DFT results

We ran DFT-r2SCAN on a neutral N interstitial in Mo3Ag in P2/m (24-atom cell) and found that its largest shift of a host atom is 0.205 Å.

When the point defect Li_i^0 in trigonal Mg2CdZnTe4 in #156 (calculated in a cell of 32 atoms) is calculated with DFT-PBE, the largest shift of a host atom is 0.105 Å.

We ran DFT-PBEsol on the point defect N_i^0 in hexagonal WMo2C3 in #187 (calculated in a cell of 24 atoms) and found that its largest shift of a host atom is 0.620 Å.

When the point defect P_i^0 in trigonal In2GaB3N3P3 in #157 (calculated in a cell of 36 atoms) is calculated with DFT-PBE, the largest shift of a host atom is 1.104 Å.

When the point defect O_i^0 in tetragonal LaPd2Ge2 in #139 (calculated in a cell of 25 atoms) is calculated with DFT-r2SCAN, the largest shift of a host atom is 0.390 Å.

We ran DFT-PBEsol on the point defect O_i^0 in beta-silicon nitride (calculated in a cell of 28 atoms) and found that its largest shift of a host atom is 0.306 Å.

We ran DFT-PBE on a neutral H interstitial in HfTaN2 in P-6m2 (36-atom cell) and found that its largest shift of a host atom is 0.044 Å.

We ran DFT-PBEsol on the point defect O_i^0 in rutile-type chromium dioxide (calculated in a cell of 24 atoms) and found that its largest shift of a host atom is 0.520 Å.

We ran rev-vdW-DF2 on the point defect S_i^0 in 1T-titanium disulfide (+1% biaxial strain in the (0001) plane, 27-atom supercell) and found that its largest shift of a host atom is 1.027 Å.

When the point defect O_i^0 in monoclinic BaCuB2O5 in #5 (calculated in a cell of 27 atoms) is calculated with DFT-PBE, the largest shift of a host atom is 0.559 Å.

When the point defect O_i^0 in orthorhombic La2Cl3I3 in #38 (calculated in a cell of 24 atoms) is calculated with DFT (LDA), the largest shift of a host atom is 0.858 Å.

We ran DFT-PBEsol on a neutral H interstitial in InGaAl4N6 in Cm (36-atom cell) and found that its largest shift of a host atom is 0.391 Å.

We ran DFT-PBEsol on a neutral H interstitial in Ti in P6/mmm (36-atom cell) and found that its largest shift of a host atom is 0.072 Å.

When a neutral Ti interstitial in FeB-type TiSi in Pnma (32-atom cell) is calculated with DFT-r2SCAN, the largest shift of a host atom is 2.246 Å.

We ran DFT-r2SCAN on a neutral C interstitial in YSc3B8 in P6/mmm (24-atom cell) and found that its largest shift of a host atom is 0.433 Å.

We ran DFT-r2SCAN on the point defect O_i^0 in β-gallium oxide in #12 (calculated in a cell of 30 atoms) and found that its largest shift of a host atom is 0.975 Å.